Computed values

Q: What does HSE06 give for Ru on S's site in free-standing monolayer 2H-WS2 (remark: such sites, shapes and spins missed their lab check)?
A: The net spin moment (charge -1) is 1 μB, the distance from the Ru atom to its nearest neighbour, W (charge -1) is 2.56 Å and the Bader charge of the Ru atom (charge -1) is -0.14 e.

Q: What does HSE06 give for Sn_ad on free-standing ML 2H-MoSe2 (remark: such sites, shapes and spins missed their lab check)?
A: The net spin moment (charge +2) is 0.0 μB, the distance from the Sn atom to its nearest neighbour, Se (charge +2) is 2.73 Å, the height of the Sn atom above the sheet's outer atomic plane (charge +2) is 1.85 Å, the Bader charge of the Sn atom (charge +2) is 1.09 e, the net spin moment (charge +1) is 1 μB and the distance from the Sn atom to its nearest neighbour, Se (charge +1) is 2.79 Å.

Q: What does HSE06 give for a C vacancy near the interface of SiO2 on the (0001) and (000-1) faces of 4H-SiC (depth 5.8 Å in 4H-SiC from interface 2, C-face (000-1) 4H-SiC/SiO2, 4-fold Si-coordinated site) (remark: one site in one model)?
A: The net spin moment (charge state +1) is 1 μB, the shortest distance across the vacancy, Si-Si (charge state +1) is 3.02 Å and the largest Hirshfeld spin of one atom, on Si (charge state +1) is 0.21 μB.

Q: What does HSE06 give for Fe_S defect in a free-standing 2H-MoS2 monolayer (remark: such sites, shapes and spins missed their lab check)?
A: The net spin moment (charge +1) is 3 μB, the distance from the Fe atom to its nearest neighbour, Mo (charge +1) is 2.63 Å, the Bader charge of the Fe atom (charge +1) is 0.53 e, the distance from the Fe atom to its nearest neighbour, Mo (charge 0) is 2.60 Å, the Bader charge of the Fe atom (charge 0) is 0.54 e and the net spin moment (charge -1) is 5 μB.

Q: What does HSE06 give for an O vacancy near the interface of amorphous HfO2 on amorphous InGa3Zn2O8 (0.7 Å into the amorphous InGa3Zn2O8 from interface 1, at a site bonded to 1 Ga + 1 Hf + 1 Zn) (remark: one site in one model)?
A: The net spin moment (charge state 0) is 0.00 μB and the shortest distance across the vacancy, Ga-Zn (charge state 0) is 2.43 Å.

Task: estimate the HSE06 result for bismuth adatom on a single layer of GaSe in vacuum, with no substrate (remark: such sites, shapes and spins missed their lab check).
Answer: net spin moment (charge -1) 0.0 μB, distance from the Bi atom to its nearest neighbour, Ga (charge -1) 2.65 Å, Bader charge of the Bi atom (charge -1) 0.05 e, net spin moment (charge -2) 1 μB, distance from the Bi atom to its nearest neighbour, Se (charge -2) 2.64 Å and height of the Bi atom above the sheet's outer atomic plane (charge -2) 1.50 Å

Q: What does HSE06 give for the oxygen vacancy complexed with 2 F in the vicinity of the interface of amorphous Al2O3 with bixbyite-type In2O3(001) (7.3 Å away from interface 1, within the bixbyite In2O3) (remark: one site in one model)?
A: The net spin moment (charge state 0) is 0.00 μB.

Q: What does rev-vdW-DF2 on r2SCAN+rVV10 geometries give for one B atom on free-standing pristine hexagonal bilayer SiO2 (at the transition state for passing through)?
A: The net spin moment is 1 μB.

Q: What does r2SCAN give for La interstitial in a-Si2N2O (q = +1, mean over supercells) (remark: a learned potential made the glass; the guest binds to a flaw of the glass in some cells)?
A: The net spin moment (at the start of migration) is 0 μB, the distance from La to its nearest atom (at the start of migration) is 2.18 Å and the strain energy of the glass (at the start of migration) is 6.48 eV.

Task: estimate the HSE06 result for a single oxygen vacancy with an added NH unit near the amorphous SiO2/amorphous InGaZnO4 heterointerface (in the amorphous InGaZnO4, 3.3 Å away from interface 1) (remark: one site in one model).
Answer: net spin moment (charge state 0) 0.00 μB

Task: estimate the HSE06 result for V_O + Se near the interface of a-Al2O3 on a-InGaZnO4 (in the amorphous Al2O3, 0.6 Å away from interface 1) (remark: one site in one model; the passivant doesn't stay bonded at the defect; its depth differs with its charge).
Answer: net spin moment (charge state +4) 0.00 μB, length of the Se atom's shortest bond, to O (charge state +4) 1.758 Å and intrinsic atomic orbital (IAO) charge of the Se atom (charge state +4) 0.86 e

Task: estimate the HSE06 result for interstitial O near the interface of SiO2 on Si(001) under 1.5% biaxial compression (8.1 Å into the Si from interface 1, bonded to 2 Si at charge 0) (remark: one site in one model).
Answer: net spin moment (charge state 0) 0.00 μB, length of the O atom's shortest bond, to Si (charge state 0) 1.616 Å and intrinsic atomic orbital (IAO) charge of the O atom (charge state 0) -0.92 e

Q: What does HSE06 give for an O vacancy near the interface of amorphous Al2O3 on amorphous SiO2 (2.6 Å into the amorphous Al2O3 from interface 1, at a site bonded to 3 Al) (remark: one site in one model)?
A: The net spin moment (charge state 0) is 0.00 μB and the shortest distance across the vacancy, Al-Al (charge state 0) is 2.73 Å.

Task: estimate the HSE06 result for W_Se defect in a free-standing 2H-WSe2 monolayer (remark: such sites, shapes and spins missed their lab check).
Answer: net spin moment (charge +2) 0.0 μB, net spin moment (charge +1) 1 μB, net spin moment (charge 0) 2 μB and net spin moment (charge -1) 1 μB

Q: What does HSE06 give for an O vacancy next to 2 substitutional N on 2 neighboring O sites, near the interface of amorphous HfO2 on amorphous In2O3 (in the amorphous HfO2, 2.0 Å away from interface 1) (remark: one site in one model)?
A: The net spin moment (charge state +1) is 1 μB and the largest Hirshfeld spin of one atom, on N (charge state +1) is 0.73 μB.

Q: What does HSE06 give for a silicon monovacancy near the interface of HfO2 with the (001) face of silicon (0.3 Å into the Si from interface 1, the upper (001) face of Si against HfO2, at a site bonded to 2 O + 2 Si) (remark: one site in one model)?
A: The net spin moment (charge state 0) is 0.00 μB and the shortest distance across the vacancy, O-Si (charge state 0) is 1.67 Å.

Q: What does HSE06 give for an H interstitial near the interface of fully strained Al0.25Ga0.75N on GaN(0001) (2.5 Å into the Al0.25Ga0.75N from interface 1, the Ga face, (0001), of GaN against Al0.25Ga0.75N, bonded to 1 Ga + 1 N at charge +1, bonded to 1 Al + 2 Ga at charge -1) (remark: one site in one model)?
A: The net spin moment (charge state -1) is 0.00 μB, the length of the H atom's shortest bond, to Al (charge state -1) is 1.758 Å and the intrinsic atomic orbital (IAO) charge of the H atom (charge state -1) is -0.27 e.

Q: What does HSE06 give for freestanding 1T-HfS2 monolayer with one C adatom (remark: the same atoms are lower as another defect; such sites, shapes and spins missed their lab check)?
A: The net spin moment (charge 0) is 0.0 μB, the distance from the C atom to its nearest neighbour, S (charge 0) is 1.76 Å and the Bader charge of the C atom (charge 0) is -0.91 e.

Q: What does HSE06 give for an O vacancy near the interface of Al2O3 on Al0.25Ga0.75N(0001) (3.9 Å into the amorphous Al2O3 from interface 2, the N face, (000-1), of Al0.25Ga0.75N against Al2O3, at a site bonded to 4 Al) (remark: one site in one model)?
A: The net spin moment (charge state +2) is 0.00 μB and the shortest distance across the vacancy, Al-Al (charge state +2) is 2.78 Å.

Task: estimate the HSE06 result for Rh-for-Pd substitution in suspended single-layer penta-PdS2 (remark: such sites, shapes and spins missed their lab check).
Answer: net spin moment (charge -1) 0.0 μB, distance from the Rh atom to its nearest neighbour, S (charge -1) 2.27 Å and Bader charge of the Rh atom (charge -1) 0.26 e

Task: estimate the HSE06 result for O vacancy with 2 added H atoms near the amorphous Al2O3/amorphous InGaZn4O7 interface (in the amorphous InGaZn4O7, 6.4 Å away from interface 1) (remark: one site in one model; the passivant doesn't stay bonded at the defect).
Answer: net spin moment (charge state +3) 1 μB and largest Hirshfeld spin of one atom, on In (charge state +3) 0.36 μB

Task: estimate the HSE06 result for V_N–Sb_B pair in isolated 1L h-BN (remark: such sites, shapes and spins missed their lab check).
Answer: net spin moment (charge -1) 0.0 μB, distance from the Sb atom to its nearest neighbour, B (charge -1) 2.23 Å and Bader charge of the Sb atom (charge -1) 0.92 e

Q: What does HSE06 give for an N vacancy near the interface of Si3N4 on the polar faces of Al0.25Ga0.75N (1.2 Å into the amorphous Si3N4 from interface 1, the metal face, (0001), of Al0.25Ga0.75N against Si3N4, at a site bonded to 1 Ga + 2 Si) (remark: one site in one model)?
A: The net spin moment (charge state +3) is 0.00 μB and the shortest distance across the vacancy, Si-Ga (charge state +3) is 3.68 Å.

Q: What does HSE06 give for a Si dangling bond (backed by two Si and one O) with added H near the interface of HfO2/SiO2 on Si(001) (model 2) (depth 0.6 Å in the Si, upper (001) face against SiO2, interface 1) (remark: one site in one model)?
A: The net spin moment (charge state 0) is 0.00 μB.